Computed values

clean Co(0001), reaction Cl* + H* → HCl (ligand's removal by adsorbed hydrogen; following HCl → Cl* + H*), 0.84 nm² cell by r2SCAN+rVV10 -> Bader charge of the reacting Cl atom at the transition state -0.32 e, Bader charge of the reacting H atom at the transition state 0.30 e